When the TiO₂-terminated (001) surface of tetragonal SrTiO₃, bare before adsorbing 14.9 HCl per nm² (1.21 nm^2 surface supercell) is calculated with r2SCAN+rVV10 (remark: a rebuilt layer, which a real surface needn't reach), the average Bader charge before modification on lifted surface Sr bonded to 1 added Cl is 1.62 e, the final mean Bader charge on lifted surface Sr with 1 bonds to added Cl is 1.71 e, the mean interatomic distance r(Sr–O) in the unmodified structure for back bonds that remain intact when surface Sr binds 1 added Cl and is lifted is 2.681 angstrom and the average post-modification Sr–O bond distance over the unbroken backbonds of lifted surface Sr coordinated to 1 added Cl is 2.642 angstrom. When an As_O center in monoclinic zirconium dioxide (O site, CN = 3 (Zr), d_avg = 2.09 Å, M = 1 μB (q = 0), 0 μB (q = -1)) is calculated with r²SCAN (remark: it has rearranged away from the named sites; one charge is never the lowest (negative U); the host also self-traps holes; from an extrapolated curve; such barriers missed their lab check, and real ones can be far lower), the classical barrier to hole trapping by the defect in charge state -1, from configuration-coordinate curves is 1.14 eV. When the Si_Al-N_O complex in corundum (aluminum oxide) (charge -1, spin 1/2, about C1 symmetry, nucleus: O with 3 Al at 1.79 to 1.91 Å, 2.37 Å from the atom with the most spin) is calculated with HSE06 (remark: this charge is never the stable one), the oxygen-17 hyperfine interaction tensor eigenvalue closest to zero is -71.7 MHz, the intermediate-magnitude principal value of the ¹⁷O hyperfine tensor is -71.8 MHz, the ¹⁷O HFC principal value Aii (greatest in magnitude) is -101 MHz and the core correction A1c to the ¹⁷O Fermi-contact hyperfine coupling is 6.48 MHz. When an ordered monolayer of the sulfonic acid C4H10O3S (R-SO3H → RSO3* + ½ H2, R = butyl) on clean platinum (111) surface (grafting density 4.28 molecules/nm², 2 per simulation cell) is calculated with rev-vdW-DF2 (remark: includes a rearrangement of the surface), the count of tail torsion angles in the gauche state is 0 per cell, the avg. no. of bonds to substrate is 2.5 per molecule and the mean bond length between adsorbate O and surface Pt is 2.22 angstrom. When the S_P-O_P complex in zinc-blende indium phosphide (F-43m, #216) (q = +1, S = 1/2, approximate Cs symmetry) is calculated with r2SCAN on HSE06 geometries (remark: this charge is never the stable one), the sum of In atomic spin populations is 0.45 electrons, the sum of O atomic spin populations is 0.10 electrons, the sum of P atomic spin populations is 0.42 electrons and the sum of S atomic spin populations is 0.03 electrons. When the Ga_Si-As_Si complex in 4H-silicon carbide (ground-state structure at each charge state q) is calculated with DD-r2SCAN (remark: not checked against measurements), the relaxation volume in charge state 0 is 6.1 Å^3, the strain derivative of the formation energy in charge state 0 under tensile biaxial strain in the (001) plane is -161 meV/%, the lowest slope of formation energy vs. tensile strain among defect orientations, uniaxial stress along [100], charge 0 is -66 meV/% and the maximum ∂E_form/∂ε over orientations, uniaxial tension along [100] with lateral relaxation, charge state 0 is -63 meV/%. When gaseous IrF(CO)2 (name: dicarbonylfluoroiridium) is calculated with G0W0@ωB97X-D3(BJ)//ωB97X-D3(BJ) (remark: not checked against measurements), the binding energy of occupied level 13 counted down from the HOMO, degenerate levels counted once is 19.9 eV, the binding energy of occupied level 14 counted down from the HOMO, degenerate levels counted once is 20.7 eV, the binding energy of occupied level 15 counted down from the HOMO, degenerate levels counted once is 35.1 eV and the binding energy of occupied level 16 counted down from the HOMO, degenerate levels counted once is 35.5 eV. We ran r²SCAN on an O atom (bonded to 3 Ga; 3.84 Å from the defect) at an O vacancy holding one H (charge +1; as H on metal; the missing O was bonded to 3 Ga; nearest metals Ga at 1.9 Å, Ga at 2.2 Å, Ga at 2.6 Å, Ga at 2.7 Å and Ga at 2.9 Å) in am-Ga₂O₃ (remark: such values missed their lab check; a learned potential made the glass) and found that its ¹⁷O NMR quadrupolar coupling parameter C_Q is 5.21 MHz and its quadrupole asymmetry parameter η is 0.17. When splitting of chemisorbed CH₃N(CH₂)CH₂ into adsorbed CH₃N(CH)CH₂ and a hydrogen adatom on Al-terminated Ni₂Al₃(10-11) is calculated with optB88-vdW//rev-vdW-DF2 (remark: not checked against measurements), the ΔrE for separately adsorbed species is 0.24 eV. When a single Cl atom adsorbed on the Se side of free-standing 2H Janus MoSSe monolayer is calculated with r2SCAN+rVV10 (remark: not checked against measurements), the binding energy of the free neutral atom to the sheet (positive if bound) is 0.98 eV. When an In atom (bonded to 5 O and 1 H; to 6 O without the defect; 1.86 Å from the defect) at an O vacancy holding two H (charge 0; as two H on metals; the missing O was bonded to 2 In, 1 Ga and 1 Zn; nearest metals Zn at 2.1 Å, In at 2.2 Å, Ga at 2.3 Å, In at 2.4 Å and In at 3.3 Å) in amorphous In-Ga-Zn oxide (In:Ga:Zn = 1:2:1) is calculated with r²SCAN (remark: such values missed their lab check, which had only other elements; a learned potential made the glass), the ¹¹⁵In quadrupolar coupling constant C_Q is 348 MHz and the quadrupole asymmetry parameter η is 0.16. When a 5-layer stack of H-MoTe2 in AbA BcB CaC BcB CaC stacking (anion positions in capital letters, lowest atomic plane first) is calculated with r2SCAN+rVV10, the lattice constant (fixed at the monolayer value) is 3.536 angstrom. When Si–Si bond rupture in aqueous medium with OH⁻ as the etching species (silicon represented by the cluster Si(SiH₃)(OH)₂–SiH₃) (with 2 extra explicit water molecules and 1 M etchant, via an associative route) is calculated with PBE0-D3(BJ)/SMD//B3LYP-D4 (remark: this method missed its lab check), the Gibbs free energy of the product complex relative to the separated reactants at 25 °C is -114.9 kJ/mol. When the bond-breaking step HCHO* → HCO* + H* on fluorine-precovered rhodium (111), 11.9 F nm⁻² (cell cross-section 1.01 nm^2) is calculated with RPBE//rev-vdW-DF2 (remark: an adsorbed state may be short-lived; the barrier may be too high, as the path starts above the reactants' lowest state; only an estimate, as no saddle converged), the reverse barrier referenced to the products adsorbed separately is 0.19 eV. When the Si_Ga-Cd_Ga complex in wurtzite gallium nitride (ground-state structure at each charge state q) is calculated with DD-r2SCAN (remark: not checked against measurements), the P_min (q = 0), lowest principal value of the elastic dipole tensor Pij (P > 0 for expansion) is 2.7 eV, the middle principal value of the elastic dipole tensor Pij at q = 0 (positive = expands the crystal) is 3.1 eV and the largest principal value of the elastic dipole tensor in charge state 0 (positive for lattice expansion) is 5.3 eV. When Te on O's site in wurtzite ZnO (P63mc) (net spin 0 μB at charge +6 and 1 μB at charge +5) is calculated with HISS (remark: the same atoms are lower as another defect; it has rearranged away from the named sites; one charge is never the lowest (negative U); an unsure charge correction; one vibration describes it poorly; from an extrapolated curve; such barriers missed their lab check, and real ones can be far lower), the Eb,n (classical, CC diagram, q = +6 before capture) is 0.14 eV, the ΔEb for e⁻ capture (Marcus), initial charge state +6 is 0.07 eV and the non-radiative hole-capture barrier by Marcus theory, starting from charge state +5 is 0.05 eV. When the band of the O-C stretch of CH3 bonded to O (2 modes per cell) at the reacting site after the step O-H* + Si(nPr)(OMe)3 → O-Si(nPr)(OMe)2* + MeOH on α-cristobalite SiO2(101) with 4.9 single silanols per nm² (1.6 nm² cell) is calculated with r2SCAN+rVV10 (remark: not checked against measurements; the product may have lower forms), the absolute IR intensity A per cell (E-field perpendicular to the surface) is 200 km/mol. We ran r²SCAN on an interstitial Sn atom in hydrogenated amorphous silicon containing 10 at.% hydrogen (charge state +2, averaged over the lowest-energy site in each cell) (remark: this method missed its lab check; a learned potential made the glass) and found that its distance from Sn to its nearest neighbor is 2.61 angstrom. When monoclinic β-Ga₂O₃ (C2/m) with 4.17% of the Ga atoms replaced by Bi (1.6×10²¹ cm⁻³) (charge-neutral periodic doping, site bonded to 6 oxygen atoms, cell fixed to the undoped r2SCAN lattice, dopant site symmetry m, no spin-orbit interaction) is calculated with r²SCAN (remark: not checked against measurements), the conduction band velocity normalized to the undoped band's at the level one electron per dopant would reach (corrected for the dopant array's band folding) is 0.96, the unfolded CB spectral weight at EF assuming 1 e⁻ per dopant is 86 %, the Bi character of the conduction band at the Fermi level corresponding to one electron per dopant is 2.2 % and the host CB weight on the substitution site before doping (at EF for one electron per dopant) is 2.0 %. When a Sb_Ga center in zinc-blende gallium phosphide (F-43m, #216) (charge -1, spin 1/2, about C3v symmetry, nucleus: Ga with 4 P at 2.36 Å, 8.34 Å from the atom with the most spin, mean of 3 alike) is calculated with DD-PBE0 on HSE06 geometries, the net unpaired spin inside the atomic Voronoi polyhedron is 0.006 electrons. When hydrolysis of the Ge–Si bond in the SiGe cluster model Ge(SiH₃)(OH)₂-SiH₃ by H2O in aqueous solution (cluster-continuum, 1 added explicit waters, pure H2O, direct pathway without adduct intermediate) is calculated with ωB97M-V/SMD//B3LYP-D4 (remark: this method missed its lab check; ωB97M-V's barriers for Ge and SiGe are far above those from measured etch rates), the ΔG‡(25 °C, largest rise from reactants or any earlier minimum) is 166.2 kJ/mol and the log10 k (Eyring, per bond, k in s⁻¹, 25 °C, pure water) is -16.3. When a B_N center in h-boron nitride (P6₃/mmc, #194) (at the measured lattice, charge -1, spin 1/2, about C3v symmetry, nucleus: N with 3 B at 1.44 to 1.45 Å, 3.27 Å from the atom with the most spin, mean of 3 alike) is calculated with HSE06, the principal component of A(¹⁴N) with the smallest absolute value is 3.03 MHz, the ¹⁴N HFC principal value Aii (second largest in magnitude) is 3.09 MHz, the ¹⁴N hyperfine A-tensor eigenvalue with the largest absolute value is 5.76 MHz and the core contribution to A_iso(¹⁴N) is -0.74 MHz. When a t-HfO₂ (001) slab in vacuum (P42/nmc, 6 cation layers) (clean surfaces, biaxial strain ε = +3%, indices of the 3.6 × 3.6 × 5.2 Å bulk cell) is calculated with HSE06 on r2SCAN+rVV10 geometries (remark: this method missed its lab check; it may have no barrier to the lower form; only metastable; the k-mesh can miss a band edge), the ionisation energy I from bulk Ev (mean of top and bottom faces) is 8.43 eV. We ran DLPNO-CCSD(T)/CBS//B3LYP-D4 plus ωB97M-V/SMD solvation on the aqueous reaction SiF3(SiH2F) + H2O2 → SiF3(OSiH2F) + H2O (undissociated molecules at 1 mol/L in pure water, no explicit solvent) (remark: checked against only a few measurements) and found that its change in Gibbs energy on reaction at 25 °C is -589.9 kJ/mol. When an In vacancy near the interface of Al2O3 on In-terminated InP(001) (1.2 Å into the InP from interface 1, the upper cation-terminated (001) face of InP against Al2O3, at a site bonded to 2 O + 2 P, Fermi level at the VBM of InP, against tetragonal In) is calculated with HSE06 (remark: one site in one model; a hybrid's energy for a metal is a doubtful reference; not checked against measurements), the defect formation energy in charge state -1 is 3.38 eV, the defect formation energy in charge state -2 is 5.11 eV and the defect formation energy in charge state -3 is 6.73 eV. We ran r2SCAN molecular dynamics on the recoil ejection of S from the surface of (110)-oriented molybdenum with 14.3 × 10¹⁴ sulfur atoms/cm² added to its bare surface (0.84 nm² slab at 0 K, outermost S with 1 bond to substrate Mo, launched at 6.231 eV along the outward normal, single run) and found that its restoring force on the sulfur atom at t = 8.89 fs is 3.45 eV/Å, its restoring force on the sulfur atom at t = 19.31 fs is 2.64 eV/Å, its restoring force on the sulfur atom at t = 31.59 fs is 2.00 eV/Å, its restoring force on the sulfur atom at t = 45.98 fs is 1.48 eV/Å, its restoring force on the sulfur atom at t = 65.74 fs is 1.01 eV/Å and its restoring force on the sulfur atom at t = 92.46 fs is 0.54 eV/Å. We ran G0W0@ωB97X-D3(BJ)//ωB97X-D3(BJ) on gaseous BCl(NH3) (name: amminechloroboron) (remark: not checked against measurements) and found that its binding energy of occupied level 7 counted down from the HOMO, degenerate levels counted once is 25.0 eV and its binding energy of occupied level 8 counted down from the HOMO, degenerate levels counted once is 30.6 eV. We ran RPBE on PtAl₂ (platinum dialuminide) (Fm-3m, #225) (fluorite structure, [100] tension superimposed on a constant hydrostatic tension of 2 GPa, other stress components relaxed, stress and strain relative to the hydrostatic state) (remark: not checked against measurements; in r2SCAN an instability sets in before the peak) and found that its ideal tensile strength (ITS, first local maximum in true stress) is 30.2 GPa and its critical engineering strain εc at peak tensile stress is 52.5 %. When Y on Zr's site next to interstitial H in HfZrO4 (Pc) (net spin 1 μB at charge -1 and 0 μB at charge -2, in a metastable form at charge -2) is calculated with HISS (remark: one charge is never the lowest (negative U); the host also self-traps holes; such values missed their lab check), the vertical luminescence energy for valence-band hole capture, initial defect charge -2 is 1.13 eV. We ran r²SCAN on the •Ge≡Ge3 defect near the HfO₂/Ge(001) interface (0.7 Å into the Ge from interface 2, the lower (001) face of Ge against HfO2, total charge 0, reaction: Ge-H → bare Ge + H in a nearby bond) (remark: one path at one site in one model; not checked against measurements) and found that its forward activation energy is 1.77 eV, its reverse barrier is 0.51 eV and its reaction energy ΔEr (EFS − EIS) is 1.26 eV. When the reaction Se-Se + H2 → Se-H + H-Se of one molecule with one Se-Se bond in As₂Se₃ in non-crystalline form (at one 2.37 Å bond picked for a low product, with the attacked Se bonded to 1 Se and 1 As, and the leaving Se to 1 Se and 1 As at an angle of 97° to the bond) is calculated with transition-state theory on r2SCAN+rVV10 (remark: not checked against measurements; a learned potential made the glass; other bonds change too; no tunnelling or back reaction), the log₁₀(k0/s⁻¹) at 25 °C, with the zero-point term absorbed into the prefactor k0 is 12.6, the log10 of the reaction rate constant k in s⁻¹ at 400 °C, starting from the molecular precursor state beside the bond is -0.1, the log10 of the number of reactions per bond per second at 400 °C when equilibrated with the gas at 1 bar is -7.4, the log₁₀(k0/s⁻¹) at 400 °C, with the zero-point term absorbed into the prefactor k0 is 12.2, the log10 of the reaction rate constant k in s⁻¹ at 900 °C, starting from the molecular precursor state beside the bond is 4.9 and the log10 of the number of reactions per bond per second at 900 °C when equilibrated with the gas at 1 bar is -1.4. We ran r²SCAN on an In atom (neighbours O at 2.08, 2.13 and 2.14 Å; nearest metal Zn at 2.78 Å; 2.48 Å from the defect) with the most spin in its sphere at an O vacancy holding one H (charge 0; as H on metal; the missing O was bonded to 1 In and 2 Zn; nearest metals Zn at 1.6 Å, In at 2.1 Å, In at 2.5 Å, Ga at 3.0 Å and Zn at 3.0 Å) in amorphous indium gallium zinc oxide with an atomic ratio of In:Ga:Zn = 1:1:4 (remark: a learned potential made the glass; this form is never the stable one in HSE06) and found that its local s spin magnetization inside the PAW sphere is 0.219 electrons, its on-site p spin magnetisation within the PAW radius is 0.109 electrons and its d-projected spin population within the atomic PAW sphere is -0.008 electrons.